First-principles data

formula; space group; system; method; remark; result
rock salt InTe; -; under uniaxial strain of -1% in the [001] direction; GGA-PBE; -; softest optical mode frequency at q = 0 (negative if unstable) 74.32 1/cm
TaNbAs2; Imm2; -; r²SCAN; -; softest optical mode frequency at q = 0 (negative if unstable) 132.2 1/cm
LiCu3O2; Pn-3m; -; MACE-MPA-0 (machine-learned potential); -; softest optical mode frequency at q = 0 (negative if unstable) -156.7 1/cm
In2GaSb3; P-3m1; -; MACE-MPA-0 (machine-learned potential); -; softest optical mode frequency at q = 0 (negative if unstable) 47.71 1/cm
VMn2Hf; Fm-3m; -; GGA-PBEsol; -; softest optical mode frequency at q = 0 (negative if unstable) 226.6 1/cm
W2MoO9; Cmmm; -; GGA-PBE; -; softest optical mode frequency at q = 0 (negative if unstable) -404.2 1/cm
Cd2SeTe; R3m; +2% biaxial strain in the (0001) plane, other dimensions held; PBE+D3(BJ); -; softest optical mode frequency at q = 0 (negative if unstable) 30.31 1/cm
NbRuCo2; P4/mmm; -; GGA-PBEsol; -; softest optical mode frequency at q = 0 (negative if unstable) 162.9 1/cm
Ru; -; -; GGA-PBE; -; softest optical mode frequency at q = 0 (negative if unstable) 193.2 1/cm
ordered Ge0.25Si0.75; P21/m; at a pressure of 1.5 GPa; GGA-PBE; -; softest optical mode frequency at q = 0 (negative if unstable) 69.06 1/cm
rutile SnO2; P42/mnm; under uniaxial strain of +2% in the [001] direction; SevenNet-l3i5+D3(BJ) (machine-learned potential); -; softest optical mode frequency at q = 0 (negative if unstable) 102.4 1/cm
RuPt; P4/mmm; (001) in-plane biaxial strain of -1.6%; GGA-PBEsol; -; softest optical mode frequency at q = 0 (negative if unstable) 161.9 1/cm
β-InSe; -; (0001) in-plane biaxial strain of +0.5%; PBE+D3(BJ); -; softest optical mode frequency at q = 0 (negative if unstable) 17.81 1/cm
δ′-NbN; -; (0001) in-plane biaxial strain of +1%; r²SCAN; -; softest optical mode frequency at q = 0 (negative if unstable) 165.3 1/cm
Cs2S3; Cmc21; using the Cs2Se3 cell parameters; GGA-PBEsol; -; "softest optical mode frequency at q = 0 (negative if unstable) 25.93 1/cm; average electronic part of the relative permittivity 3.748; zero-frequency electronic refractive index (directional average) 1.936"
MnCo3; Pm-3m; using the MnZn3 cell parameters; GGA-PBEsol; -; softest optical mode frequency at q = 0 (negative if unstable) 92.57 1/cm
ordered Si0.625Ge0.375; P-43m; -; PET-OMAD-S (machine-learned potential); -; softest optical mode frequency at q = 0 (negative if unstable) 95.55 1/cm
L12 PdNi3; Pm-3m; -; EAM (force field); -; softest optical mode frequency at q = 0 (negative if unstable) 160.2 1/cm
InAl2N3; I-4m2; -; GGA-PBEsol; -; softest optical mode frequency at q = 0 (negative if unstable) 156.6 1/cm
Hf2Ti5N7; Immm; -; GFN1-xTB (tight binding); -; softest optical mode frequency at q = 0 (negative if unstable) 90.16 1/cm
MoSSe; P63mc; under uniaxial strain of +0.8% in the [1-100] direction; GFN1-xTB (tight binding); doubtful: it relaxed to a cell whose proportions differ from the given one's by over 8%; softest optical mode frequency at q = 0 (negative if unstable) 17.60 1/cm
rock-salt HfC; Fm-3m; +2% biaxial strain in the (001) plane; RPBE; -; softest optical mode frequency at q = 0 (negative if unstable) 364.9 1/cm
TiSiC2; P3m1; using the ZrSiC2 cell parameters; GGA-PBE; -; "softest optical mode frequency at q = 0 (negative if unstable) 108.9 1/cm; average electronic part of the relative permittivity 12.90; zero-frequency electronic refractive index (directional average) 3.591"
CuAuSn8; C222; -; PET-OMat-S (machine-learned potential); -; softest optical mode frequency at q = 0 (negative if unstable) 36.30 1/cm